Relaxed structures from a DFT study of the etch step COF2(g) → COF (on 1 As) + F (on 1 In) (COF2 breaking its C-F bond) on bare InAs(110)

They can include metastable forms and reference structures, such as a clean host or a free molecule. Learned potentials proposed many of the starting structures, and made any amorphous part.

A slab (As30CF2In30O), relaxed in r2SCAN+rVV10 with the first 24 atoms held:
64
Lattice="12.9027 0 0 0 12.1648 0 0 0 25" pbc="T T F"
As 2.15 1.718 6.001
As 6.451 1.719 6
As 10.752 1.718 6.001
As 2.151 7.801 6
As 6.451 7.801 6
As 10.752 7.801 6
In 0 0.429 6.724
In 4.301 0.43 6.723
In 8.601 0.43 6.723
In 0 6.512 6.723
In 4.301 6.512 6.723
In 8.602 6.512 6.723
In 2.15 3.001 8.326
In 6.451 3 8.326
In 10.753 3.001 8.326
In 2.151 9.083 8.326
In 6.451 9.083 8.326
In 10.752 9.083 8.326
As 0 4.536 8.421
As 4.301 4.535 8.42
As 8.602 4.535 8.42
As 0 10.617 8.421
As 4.301 10.618 8.421
As 8.602 10.618 8.421
In 12.9 0.004 10.558
As 6.449 1.548 10.564
As 2.15 1.551 10.564
As 10.748 1.551 10.565
In 4.305 6.079 10.562
In 8.605 6.077 10.564
In 12.9 6.078 10.563
As 2.152 7.625 10.557
As 6.454 7.63 10.563
As 10.752 7.632 10.565
In 4.298 12.162 10.565
In 8.601 12.162 10.565
As 4.296 4.536 12.706
As 8.609 4.531 12.707
As 12.9 4.524 12.701
As 4.297 10.619 12.712
As 8.603 10.619 12.711
As 12.899 10.627 12.686
In 2.148 2.993 12.81
In 6.453 3.007 12.797
In 10.754 2.983 12.816
In 2.137 9.094 12.775
In 6.45 9.09 12.792
In 10.757 9.091 12.799
In 4.307 0.44 14.403
In 8.615 0.432 14.41
In 4.311 6.514 14.395
In 8.596 6.511 14.395
In 12.878 6.501 14.387
In 0.014 0.355 14.481
As 2.156 1.718 15.127
As 6.46 1.723 15.122
As 10.768 1.704 15.135
As 2.136 7.785 15.09
As 6.45 7.81 15.125
As 10.744 7.801 15.126
O 0.047 10.784 16.322
C 0.859 10.308 17.043
F 2.099 10.696 17.152
F 0.625 9.357 17.897

A slab (As30CF2In30O), relaxed in r2SCAN+rVV10 with the first 24 atoms held:
64
Lattice="12.9027 0 0 0 12.1648 0 0 0 25" pbc="T T F"
As 2.15 1.718 6.001
As 6.451 1.719 6
As 10.752 1.718 6.001
As 2.151 7.801 6
As 6.451 7.801 6
As 10.752 7.801 6
In 0 0.429 6.724
In 4.301 0.43 6.723
In 8.601 0.43 6.723
In 0 6.512 6.723
In 4.301 6.512 6.723
In 8.602 6.512 6.723
In 2.15 3.001 8.326
In 6.451 3 8.326
In 10.753 3.001 8.326
In 2.151 9.083 8.326
In 6.451 9.083 8.326
In 10.752 9.083 8.326
As 0 4.536 8.421
As 4.301 4.535 8.42
As 8.602 4.535 8.42
As 0 10.617 8.421
As 4.301 10.618 8.421
As 8.602 10.618 8.421
In 8.6 0.004 10.557
As 2.149 1.548 10.564
As 6.448 1.551 10.564
As 10.753 1.551 10.565
In 0.004 6.08 10.563
In 4.304 6.077 10.564
In 8.599 6.077 10.563
As 2.154 7.63 10.563
As 6.452 7.631 10.565
As 10.753 7.624 10.557
In 4.301 12.161 10.565
In 12.901 12.162 10.565
As 4.308 4.53 12.706
As 8.6 4.524 12.701
As 12.898 4.536 12.707
As 4.304 10.619 12.712
As 8.6 10.627 12.684
As 12.901 10.618 12.712
In 2.152 3.007 12.798
In 6.454 2.984 12.815
In 10.752 2.992 12.81
In 2.151 9.09 12.793
In 6.458 9.09 12.798
In 10.741 9.094 12.776
In 0.007 0.438 14.403
In 4.314 0.432 14.41
In 0.011 6.515 14.396
In 4.296 6.51 14.396
In 8.578 6.501 14.388
In 8.615 0.356 14.479
As 2.16 1.721 15.123
As 6.467 1.706 15.134
As 10.759 1.716 15.127
As 2.151 7.809 15.125
As 6.444 7.801 15.126
As 10.738 7.786 15.091
O 8.639 10.776 16.315
C 9.44 10.299 17.047
F 10.675 10.694 17.185
F 9.195 9.339 17.889

A slab (As30CF2In30O), relaxed in r2SCAN+rVV10 with the first 24 atoms held:
64
Lattice="12.9027 0 0 0 12.1648 0 0 0 25" pbc="T T F"
As 2.15 1.718 6.001
As 6.451 1.719 6
As 10.752 1.718 6.001
As 2.151 7.801 6
As 6.451 7.801 6
As 10.752 7.801 6
In 0 0.429 6.724
In 4.301 0.43 6.723
In 8.601 0.43 6.723
In 0 6.512 6.723
In 4.301 6.512 6.723
In 8.602 6.512 6.723
In 2.15 3.001 8.326
In 6.451 3 8.326
In 10.753 3.001 8.326
In 2.151 9.083 8.326
In 6.451 9.083 8.326
In 10.752 9.083 8.326
As 0 4.536 8.421
As 4.301 4.535 8.42
As 8.602 4.535 8.42
As 0 10.617 8.421
As 4.301 10.618 8.421
As 8.602 10.618 8.421
As 2.149 1.548 10.563
As 6.451 1.55 10.563
As 10.753 1.547 10.563
In 0.001 6.078 10.566
In 4.298 6.079 10.563
In 8.604 6.08 10.561
As 2.15 7.632 10.564
As 6.451 7.627 10.559
As 10.754 7.631 10.563
In 0 12.161 10.565
In 4.301 12.163 10.561
In 8.601 12.162 10.565
As 0 4.535 12.71
As 4.297 4.533 12.705
As 8.604 4.534 12.702
As 0.001 10.617 12.709
As 4.301 10.618 12.7
As 8.601 10.618 12.71
In 2.148 2.997 12.802
In 6.451 3.005 12.798
In 10.754 2.999 12.799
In 2.152 9.085 12.8
In 6.45 9.085 12.788
In 10.752 9.086 12.797
In 0.002 0.429 14.406
In 4.306 0.425 14.402
In 8.6 0.432 14.407
In 0.002 6.515 14.403
In 4.286 6.507 14.401
In 8.619 6.507 14.399
As 2.155 1.713 15.127
As 6.451 1.726 15.12
As 10.753 1.718 15.126
As 2.149 7.807 15.13
As 6.453 7.779 15.098
As 10.755 7.807 15.127
F 4.562 10.471 16.525
F 6.587 10.695 17.148
C 5.47 10.049 17.402
O 5.279 9.282 18.263
